{"compound": "sulfur substituting for cobalt at the B20 CoSi(001)–O-terminated α-quartz SiO2(0001) coincidence interface", "system": "substituting for Co 0.8 Å from the interface plane, one solute atom per 1.54 nm², matched at 8:7 surface cells, rotated by 0°, SiO2 strained by 2.9% and 1.8%", "method": "DFT (r2SCAN)", "remark": "not checked against measurements; an idealized interface, with no sites tried inside the SiO2; the partner has distorted; the host has moments that may be an artifact; the interface was relaxed in a higher electronic state; the solute relaxes over 1 Å off that site", "impurity segregation energy with respect to a substitutional lattice site in bulk CoSi (negative if bound) [eV]": -5.14}